DFT results

* gaseous SiH, name: silylidyne radical: r2SCAN-D4//ωB97X-D3(BJ) (remark: not checked against measurements) vertical ionization energy 8.20 eV, vertical electron affinity 1.45 eV, anion vertical detachment energy 1.45 eV
* 4H-SiC (space group P63mc), P on Si's site next to interstitial C, 4H polytype, charge 0, Cs symmetry, local vibrational mode: the highest of 4, mainly a stretch of C-C: r2SCAN meta-GGA share of the mode's kinetic energy (on the defect's C) 0.61, share of the mode's kinetic energy (on a C 1.40 Å from the defect's C) 0.36, share of the mode's kinetic energy (on the defect's P) 0.02, angle of the motion from the c axis (for the defect's C) 58 degrees
* one Zr adatom on free-standing monolayer 1H-MoS<sub>2</sub> with one Mo replaced by Nb: r2SCAN+rVV10 (remark: this method missed its lab check) energy relative to the free atom (at the transition state for passing through) -1.01 eV, energy relative to bulk Zr (at the transition state for passing through) 4.95 eV, energy relative to an adatom on the pristine sheet (at the transition state for passing through) 1.95 eV
* single O atom inserted into amorphous Ru<sub>72</sub>B<sub>28</sub>, in one cell, at the most stable site, with nearby atoms Ru 1.98, Ru 1.98, Ru 2.01, Ru 2.02 Å away: r2SCAN meta-GGA (remark: a learned potential made the glass) vibrational frequency of O in the fixed host (lowest of three modes) 456 cm⁻¹, vibrational frequency of O in the fixed host (middle of three modes) 569 cm⁻¹, vibrational frequency of O in the fixed host (highest of three modes) 582 cm⁻¹
* Cu<sub>2</sub>O(100) slab with 5.6 bridge-bonded OH per nm² (native Cu oxide model), reaction O-H* + Hf(NMe2)4 → O-Hf(NMe2)3* + HNMe2 (Hf(NMe2)4 = tetrakis(dimethylamido)hafnium) at a full inhibitor layer of ethanol (bound by EtOH + OH* → C2H5O* + H2O; 5.6 per nm²), less one molecule per cell,, 1.43 nm² cell, gas at 10 Pa: transition-state theory on r2SCAN+rVV10 (remark: not checked against measurements; with estimated vibrations) Arrhenius activation energy of the reaction from the adsorbed state (250 °C) 0.93 eV, log10 of the prefactor of the reaction from the adsorbed state in s⁻¹ (250 °C) 8.8, log10 of the rate constant of the reaction from the adsorbed state in s⁻¹ (250 °C) -0.1, log10 of the reverse rate constant in s⁻¹ (250 °C) 6.5, log10 of the reaction probability per collision (250 °C) -13.8
* PtAl (space group P2<sub>1</sub>3, No. 198), free-standing (100) nanofilm (thickness 0.24 nm), 2 atomic layers, both faces Al/Pt-terminated and cut 0.92 Å above the next Al/Pt layer, 300 K, current along the less conductive in-plane <100> axis: PBEsol + non-self-consistent spin-orbit coupling on rescaled r2SCAN geometries (remark: not checked against measurements) ballistic conductance per width 3.96 G₀/nm, ballistic conductance per cross-sectional area 1.26 ×10¹⁵ S/m², ratio to the bulk's ballistic conductance per area 6.38, ratio to the bulk's conductivity (at the same constant relaxation time) 10.8
* reaction SnH<sub>2</sub>(NH<sub>3</sub>)(g) + e⁻ → SnH<sub>2</sub>⁻(g) + NH<sub>3</sub>⁺(g) + e⁻: B2GP-PLYP-D3(BJ)//ωB97X-D3(BJ) (remark: not checked against measurements) thermochemical threshold energy at 0 K 9.74 eV
* the gas-phase dissociative electron attachment e⁻ + SiF2Cl2 → SiF2Cl + Cl⁻: PBE0-D3(BJ)//ωB97X-D3(BJ) (remark: not checked against measurements) thermochemical threshold energy at 0 K 1.28 eV
* bare Cu(111), Zn atom (in C2H5Zn; bonded to C, and to 3 Cu of the surface) of reacted ZnEt2 (split into C2H5Zn (on Cu) and C2H5 (on Cu)), coverage 0.67 per nm²: r2SCAN ΔSCF on r2SCAN+rVV10 geometries (remark: its lab check passed, but had no case like this; its calibration, in a metal, may not carry over; other products may be lower) core-level Zn 2p3/2 binding energy (from the Fermi level, calibrated to one measured line) 1021.26 eV
* InGaZnO<sub>4</sub> (amorphous, low density, 5.24 g/cm³), O atom (neighbours Ga at 1.89 Å (which has 4 O), In at 2.05 Å (5 O), In at 2.09 Å (6 O); 3.39 Å from the defect) at interstitial H (charge -1; as H on metal; nearest metals Ga at 1.6 Å, Zn at 2.4 Å, Zn at 2.4 Å, Zn at 2.8 Å and In at 3.0 Å): LAK on r2SCAN geometries (remark: such values missed their lab check; a learned potential made the glass; usually not the lowest form at this charge) quadrupole coupling C_Q of ¹⁷O 5.13 MHz, field-gradient asymmetry η 0.39
* the reaction Hf(NH2)Br* → Hf(NH)Br* + H* on Hf/N-terminated HfN(100): harmonic transition-state theory on RPBE//rev-vdW-DF2 (remark: the program warned about an electronic state; the barrier may be too low, as DFT didn't follow the whole path) log10 of the forward rate constant in s⁻¹ (200 °C) 5.6, log10 of the forward rate constant in s⁻¹ (300 °C) 6.9, log10 of the forward rate constant in s⁻¹ (400 °C) 7.8, log10 of the backward rate constant in s⁻¹ (300 °C, per site at unit coverages) 1.5
* Ir(111) with 1.0 Cl per nm² on its terrace, etch step *IrCl2 + *Cl → IrCl3(g) (the Ir is an adatom, and takes Cl from the terrace), 1.02 nm² cell: r2SCAN+rVV10 (remark: not checked against measurements; the initial surface has a lower form) reaction energy (to the adsorbed product in its lowest form found) 0.04 eV
* gas-phase reaction Sb(OH) → Sb + OH: a collision-limit estimate on r2SCAN-D4//PBE0-D3(BJ) (remark: not checked against measurements) log10 of an upper bound on the high-pressure rate constant in s⁻¹ (200 °C) -17.8, log10 of an upper bound on the high-pressure rate constant in s⁻¹ (300 °C) -12.0, log10 of an upper bound on the high-pressure rate constant in s⁻¹ (400 °C) -8.0
* amorphous HfO2 with 6.7 OH per nm², tetrakis(dimethylamido)hafnium adsorbed on a full inhibitor layer of hexamethyldisilazane (bound by SiMe3(NHSiMe3) + H* → SiC3H9* + SiC3H11N; 2.5 per nm²), less one molecule per cell,, 1.19 nm² cell, gas at 10 Pa: transition-state theory on rev-vdW-DF2//r2SCAN+rVV10 (remark: not checked against measurements; one patch of a glass that a learned potential made; with estimated vibrations) log10 of the equilibrium fractional coverage by the intact molecule, ignoring reactions (250 °C) -7.4
* CuAl<sub>2</sub> (space group I4/mcm, No. 140), magnesium substituting for copper, rich limits set by the pure elements or spontaneous vacancies, ignoring other compounds: PBEsol on r2SCAN geometries (remark: not checked against measurements) solution energy (Cu-rich, Mg from bulk Mg) 1.67 eV, solution energy (Al-rich, Mg from bulk Mg) 1.14 eV
* amorphous In-Ga-Zn oxide (In:Ga:Zn = 3:1:1), O atom (neighbours Ga at 2.11 Å (which has 5 O), In at 2.16 Å (6 O), In at 2.17 Å (6 O), In at 2.28 Å (4 O); 3.07 Å from the defect) at an O vacancy (charge +1; the missing O was bonded to 4 In; nearest metals In at 2.1 Å, In at 2.2 Å, In at 2.6 Å, In at 2.6 Å and In at 3.7 Å): r2SCAN meta-GGA (remark: not checked against measurements; a learned potential made the glass; the structure isn't a minimum in HSE06; it may ionize in a larger cell; this form is never the stable one in HSE06) isotropic ¹⁷O hyperfine coupling -59.4 MHz, principal ¹⁷O hyperfine value (smallest in size) -51.2 MHz, principal ¹⁷O hyperfine value (middle in size) -51.5 MHz, principal ¹⁷O hyperfine value (largest in size) -75.5 MHz
* amorphous In-Ga-Zn-O (In:Ga:Zn = 1:3:2): r2SCAN meta-GGA (remark: a learned potential made the glass) share of O atoms with coordination number 2 1 %, share of O atoms with coordination number 3 68 %, share of O atoms with coordination number 4 31 %, share of O atoms with coordination number 5 0 %
* aqueous oxidation of the Si-Si bond of Si(BH3⁻)(SiH3)(OH)-SiH3 (a cluster model of silicon with boron) by H2O2, 3 further explicit waters, etchant at 1 mol/L, one-step oxidation: ωB97M-V/SMD//B3LYP-D4 (remark: this method missed its lab check; the change with temperature is unreliable) Gibbs energy barrier at 80 °C (largest rise from the reactants or any minimum reached first) 140.2 kJ/mol, log10 of the Eyring rate per bond in s⁻¹ (80 °C, 1 mol/L of etchant) -7.9
* layer of atomic H on the Si-terminated IrSi(011) surface, axes b < a < c, 10.2 H atoms/nm²: RPBE on rescaled rev-vdW-DF2 geometries (remark: the same calculation in rev-vdW-DF2 missed its lab check on pure metals) mean adsorption energy per H atom (H taken from gaseous ½ H2, negative if exothermic) -0.40 eV
* YF<sub>3</sub>(010) surface, top Y atom (originally bonded to 8 F) carrying 1 Me2amd (the surface has 1 F fewer; Me2amd = N,N'-dimethylacetamidinate), 1.66 nm² cell: r2SCAN+rVV10 Bader charge of the Y atom 2.37 e, total Bader charge of the ligands -0.64 e, outward displacement of the Y atom 0.05 Å, length of the Y atom's shortest bond to the surface 2.26 Å, number of the Y atom's remaining bonds to the surface 7
* Pd3In (space group Pm-3m), r2SCAN structure: r2SCAN with spin–orbit coupling mean Fermi velocity 5.61 ×10⁵ m/s
* bare Rh(111), Si atom (in ClSi; bonded to Cl, and to 3 Rh of the surface) of reacted SiCl2 (split into ClSi (on Rh) and Cl (on Rh)), coverage 1.01 per nm²: r2SCAN on r2SCAN+rVV10 geometries (remark: other products may be lower) Bader charge of Si (ground state) 1.65 e, Bader charge of Si (with the core hole, counting its charge) 0.64 e, adsorbate's gain of Bader electrons with the core hole (which overstates the charge transfer) 1.79
* the aqueous equilibrium [Ru(H2O)6]³⁺ + C2H3N4⁻ ⇌ [Ru(C2H4N4)(OH)(H2O)4]²⁺ + H2O, ligand, in any protonation state: 3-amino-1,2,4-triazole: ωB97M-V/SMD//B3LYP-D4 with no outer waters (remark: this method missed its lab check; the method's mean absolute error on like measurements is 8.1 log units) log10 of the binding constant at 25 °C 31.9, standard Gibbs energy of reaction at 25 °C -181.9 kJ/mol
* Pt (space group Fm-3m, No. 225), fluorine interstitial, under 1 bar each of HF and H2, if no compound forms: r2SCAN meta-GGA (remark: not checked against measurements; run without spin, though r2SCAN would give the crystal moments) log10 of the solubility in F atoms per host atom (100 °C) -72.7, log10 of the solubility in F atoms per host atom (400 °C) -42.2, log10 of the solubility in F atoms per host atom (800 °C) -28.0
* AuAl (space group P2<sub>1</sub>/m, No. 11), vacancy-mediated Al self-diffusion jump, 2.99 Å jump with fractional vector 0.16, -0.5, 0.36, from the 2e Al site whose nearest neighbor is Au at 2.61 Å to an equivalent one, cell with β = 92°: r2SCAN meta-GGA (remark: not checked against measurements) energy barrier 0.64 eV
* the reaction CHCHC* → CHC* + CH* on Co/Si-terminated CoSi(100): rev-vdW-DF2 C-C distance in the transition state (breaking bond) 1.90 Å, magnitude of the transition state's imaginary frequency (rigid slab) 434 cm-1, net Bader charge on the adsorbate in the transition state -1.83 e, zero-point correction to the forward barrier -0.08 eV
* 2H-WS<sub>2</sub>, argon interstitial: HSE06 hybrid DFT (remark: a lower state may be missing; this method missed its lab check) only stable charge 0.00 e
* reaction Mo(N(CH3)2)4* → Mo(N(CH3)2)3* + N(CH3)2* on Mo(111): harmonic transition-state theory on optB88-vdW//rev-vdW-DF2 (remark: the same calculation in rev-vdW-DF2 missed its lab check on barriers) log10 of the forward rate constant in s⁻¹ (200 °C) 12.5, log10 of the forward rate constant in s⁻¹ (300 °C) 12.6, log10 of the forward rate constant in s⁻¹ (400 °C) 12.6, log10 of the backward rate constant in s⁻¹ (300 °C, per site at unit coverages) -15.0, log10 of the reaction probability per collision from the gas (300 °C) 0.0
* the transition state in the aqueous oxidation of the Si-H bond of SiH(SiH3)2-H (a cluster model of silicon) by H2O2 with HF, 3 further explicit waters, etchant at 1 mol/L, its parts already together, one-step oxidation; at this point: Si-O forms, H-O forms, Si-H breaks, O-O breaks and 2 H transfers: ωB97M-V/SMD//B3LYP-D4 (remark: probably too high, as this functional overestimates saddles with a long O-O bond) Si-H Wiberg bond order (bond to the leaving group) 0.60, intrinsic atomic orbital charge on the central Si 0.26 e, intrinsic atomic orbital charge on the leaving H 0.01 e, Si-O Wiberg bond order (forming bond) 0.13
* Si-Si bond cleavage in SiH<sub>2</sub>(SiH<sub>3</sub>)-SiH<sub>3</sub> (a cluster model of silicon) by F⁻ in aqueous solution, 1 further explicit water, etchant at 1 mol/L, associative path: r2SCAN-D4/SMD//B3LYP-D4 (remark: this method missed its lab check; no saddle was found, so a constrained structure stands in for it; with so few waters the separated reactants lie too high, so the etchant seems too reactive) Gibbs energy of the third transition state relative to the separated reactants (Si-O forms, 25 °C) 64.6 kJ/mol
* CNH<sub>2</sub>(ads) on Ru(0001): RPBE//rev-vdW-DF2 (remark: the same calculation in rev-vdW-DF2 missed its lab check) formation energy (against CH4(g), NH3(g) and H2(g)) 1.31 eV
* NiAl (CsCl prototype), Σ5 (210)[001] symmetric tilt GB, Si on Al site, substituting for Al 1.9 Å from the boundary plane, one solute atom per 0.73 nm²: r2SCAN meta-GGA (remark: not checked against measurements) segregation energy from a substitutional site in bulk NiAl (negative if bound) 0.03 eV